Compound, Symmetry, Method, Mixing energy relative to BaPbHf2O6 and BaPbZr2O6 in the Fm-3m structure [meV atom⁻¹]
cubic BaHfO6PbZr, F-43m, SevenNet-l3i5 (machine-learned potential), -1.358